Calculated properties

- amorphous InGaZnO4 (cooled at 3 K/ps), Ga atom (bonded to 4 O at 1.81 to 1.97 Å) (the lower in coupling of 2 such), defect-free, quenched sample 2: r²SCAN with semicore states (remark: such values missed their lab check; a learned potential made the glass) C_Q(⁷¹Ga) -29.1 MHz